Computed values

| formula | space group | functional | result |
|---|---|---|---|
| rhombohedral In₃Te₄ | R3̄m | r2SCAN+rVV10 | plasma frequency ωp 3.21 eV; RMS Fermi velocity 8.26 ×10⁵ m/s; resistivity–mean free path product (ρλ) 40.4 ×10⁻¹⁶ Ω m²; minimum plasma frequency 1.62 eV; max. plasma freq. 3.76 eV; ρλ along the most favorable axis 30.1 ×10⁻¹⁶ Ω m² |
| tetragonal K₂WOCl₅ | I4mm | r2SCAN+U+rVV10 | effective mass of holes in the a–b plane 5.5 mₑ |
| orthorhombic ScAgGaSn | Pmmm | r2SCAN | Sc-3d N(EF) per eV per Sc atom 0.60; Ag-4d N(EF) per eV per Ag atom 0.059; Ga-4s N(EF) per eV per Ga atom 0.054; Ga-4p N(EF) per eV per Ga atom 0.24; Sn-5s N(EF) per eV per Sn atom 0.030; Sn-5p N(EF) per eV per Sn atom 0.21 |
| monoclinic KTlOs₂O₈ | C2/m | r2SCAN | average net Bader charge per K atom 0.90 e; average net Bader charge per Tl atom 0.90 e; average net Bader charge per Os atom 2.58 e; average net Bader charge per O atom -0.87 e |
| Ba2PdUO6 | C2/m | r2SCAN | number of electrons in occupied 5p states per Ba atom 5.9; centroid of the occupied Ba 5p PDOS (E_VBM = 0) -11.73 eV; number of electrons in occupied 4d states per Pd atom 8.5; centroid of the occupied Pd 4d PDOS (E_VBM = 0) -1.77 eV; number of electrons in occupied 6d states per U atom 1.8; centroid of the occupied U 6d PDOS (E_VBM = 0) -4.10 eV |
| orthorhombic Ba₂ZnAlF₉ | Pnma | r2SCAN | hole effective mass along the b axis 3.7 mₑ; effective hole mass parallel to a 43 mₑ |
| SrLaFeRuO6 | Pc | r2SCAN+U | magnetic moment 0.00 Bohr magnetons per atom |
| TlH3F4 | R-3c | r2SCAN | average net Bader charge per Tl atom 0.93 e; average net Bader charge per H atom 0.75 e; average net Bader charge per F atom -0.79 e |
| EuAgAs | P63/mmc | r2SCAN | D(EF) 0.10 per eV per atom |
| rhombohedral YMg₂Pt₄Al | R3̄m | r2SCAN | small-sphere absorption in water over the 400–700 nm range 24 μm²/μm³; small-sphere absorption in water over the 700–1350 nm range 3.5 μm²/μm³ |
| monoclinic Ba₃Ag₂In₄ | C2/m | r2SCAN | CIE 1976 lightness 79; CIELAB a* 0.00; colour coordinate b* 11; C* (CIELAB color) 11 |
| MgCo5MnO12 | P1 | r2SCAN+U+rVV10 | average spin moment per Mn atom including induced moments 3 Bohr magnetons |
| orthorhombic NaTaO₃ | Pnma | r2SCAN | number of electrons in occupied 5d states per Ta atom 2.3; centroid of the occupied Ta 5d PDOS (E_VBM = 0) -3.59 eV; number of electrons in occupied 2p states per O atom 5.0; centroid of the occupied O 2p PDOS (E_VBM = 0) -2.12 eV |
| trigonal K₂Hg₂SbAs | P3m1 | r2SCAN+rVV10 | N(EF) with SOC 0.11 per eV per atom |
| tetragonal La₂PoO₂ | I4/mmm | r2SCAN | average electron effective mass 1.70 mₑ |
| CsTlCdSe2 | C2/m | r2SCAN+rVV10 | mean Bader atomic volume of cesium 38.8 Å3; mean Bader atomic volume of thallium 35.9 Å3; mean Bader atomic volume of cadmium 21.8 Å3; mean Bader atomic volume of selenium 37.2 Å3 |
| orthorhombic SrCu₄S₃ | Cmcm | r2SCAN | splitting of the top two valence bands 0.32 eV |
| Ti3Pd4Sn2 | P-3m1 | r2SCAN | mean atomic volume 16.6 Å³/atom |
| tetragonal HfPd₇Ge₂ | I4/mmm | r2SCAN | Vzz(Hf) -3.16 ×10²¹ V/m²; hafnium electric field gradient (EFG) asymmetry parameter 0.00; absolute value of eQV_zz/h at the hafnium nucleus 257 MHz; highest NQR transition frequency for Hf 55.1 MHz; Vzz(Ge) -0.66 ×10²¹ V/m²; germanium electric field gradient (EFG) asymmetry parameter 0.00 |
| orthorhombic BaAuSn₄ | Cmcm | r2SCAN | D(EF) 0.47 per eV per atom |
| Li3MnU2Se6 | C2/m | r2SCAN | magnetic moment 0.00 Bohr magnetons per atom |
| YbZn2 | Imma | r2SCAN | average net Bader charge per Yb atom 1.33 e; average net Bader charge per Zn atom -0.66 e |
| orthorhombic Mg₂ZrZn₄ | Immm | r2SCAN | wavelength of the dip in reflectivity 510 nm; R_min at the reflectivity dip 57 % |
| tetragonal Ta₂Mo₃ | P4/mmm | r2SCAN | shear modulus of elasticity 95.2 GPa; tensile modulus 253 GPa; Poisson's ratio (μ) 0.33; density 13.1 g/cm³; bulk modulus B 248 GPa; elastic anisotropy index Aᵁ 0.39 |